First-principles data

[r2SCAN] monoclinic HfO2 in P2_1/c, substitutional P impurity at the O site (PO), 3-fold Hf-coordinated O site, mean distance 2.08 Å, total magnetic moment 1 μB for q = +6 and 0 μB for q = +5, metastable configuration for q = +5 (remark: it has rearranged away from the named sites; one charge is never the lowest (negative U); an unsure charge correction; one vibration describes it poorly; such barriers missed their lab check, and real ones can be far lower): classical barrier to electron trapping by the defect in charge state +6, from configuration-coordinate curves = 2.21 eV